Simulation summary

Compound	Case	Functional	E_vac − EF [eV]
MgTiAu₄	slab model of the (010) surface, about 9 Å thick ({001} on the underlying tetragonal axes), with Hg for the outermost Au	WC	3.03